DFT results

crystal & symmetry & method & energy of mixing ΔE_mix (reference states: ZrSe2 and HfSe2, both in space group R-3m) [meV atom⁻¹] \\
\hline
monoclinic ordered Hf0.5Zr0.5Se2 & P2/m & RPA@r2SCAN & 10.15 \\